{"formula": "Sc6SbAs3S2", "sg": "#2", "case": "neutral arsenic vacancy (VAs) (site 1 of 2), 36-atom cell", "xc": "rev-vdW-DF2", "density of states within about 0.4 eV of the Fermi level [states/eV per atom]": 0.405}
{"formula": "PtAu8Ag6", "sg": "#148", "case": "neutral platinum-on-gold antisite (PtAu) (next to 5 Ag, 7 Au and 1 Pt), 30-atom cell", "xc": "HSE06 hybrid DFT", "density of states within about 0.4 eV of the Fermi level [states/eV per atom]": 0.233}
{"formula": "Hf3CrAl2C2", "sg": "#156", "case": "neutral nitrogen at an interstitial site (N_i), 32-atom cell", "xc": "mBEEF", "density of states within about 0.4 eV of the Fermi level [states/eV per atom]": 0.346, "spin polarisation near the Fermi level [%]": 2.09, "net spin moment of the cell [μB]": 7.546, "largest spin moment on one atom [μB]": 2.357}
{"formula": "TiMoS2Se2", "sg": "#156", "xc": "r2SCAN meta-GGA", "density of states within about 0.4 eV of the Fermi level [states/eV per atom]": 0.265}
{"formula": "LaRuRhAs2", "sg": "#119", "case": "neutral hydrogen at an interstitial site (H_i), 25-atom cell", "xc": "DFT (PBEsol)", "density of states within about 0.4 eV of the Fermi level [states/eV per atom]": 0.557}
{"formula": "Sc2PAs", "sg": "P4/mmm", "case": "neutral As-on-P antisite, 32-atom cell", "xc": "HSE06 hybrid DFT", "density of states within about 0.4 eV of the Fermi level [states/eV per atom]": 0.077}
{"formula": "PdTe2", "sg": "P-3m1", "case": "B substituting for Te, 1 in 18", "xc": "SOGGA", "density of states within about 0.4 eV of the Fermi level [states/eV per atom]": 0.493}
{"formula": "TaW3S5Se3", "sg": "#1", "case": "neutral selenium vacancy (VSe) (site 1 of 3), 24-atom cell", "xc": "GFN1-xTB (tight binding)", "density of states within about 0.4 eV of the Fermi level [states/eV per atom]": 0.276}
{"formula": "Ti2TaRu6Al3", "sg": "P-3m1", "case": "neutral Al vacancy (site 1 of 2), 36-atom cell", "xc": "SCAN+rVV10", "density of states within about 0.4 eV of the Fermi level [states/eV per atom]": 0.690}
{"formula": "Sc3URe8", "sg": "#156", "case": "neutral rhenium vacancy (VRe) (site 3 of 4), 36-atom cell", "xc": "r2SCAN meta-GGA", "density of states within about 0.4 eV of the Fermi level [states/eV per atom]": 0.847, "spin polarisation near the Fermi level [%]": 7.91, "net spin moment of the cell [μB]": 6.139, "largest spin moment on one atom [μB]": 1.878}
{"formula": "Co2PtTe4", "sg": "#227", "xc": "OFR2", "density of states within about 0.4 eV of the Fermi level [states/eV per atom]": 0.453}
{"formula": "CaRu6P4", "sg": "#187", "case": "selenium substitutional on phosphorus (SeP) (9-fold site), 1 in 12", "xc": "HSE06 hybrid DFT", "density of states within about 0.4 eV of the Fermi level [states/eV per atom]": 0.327}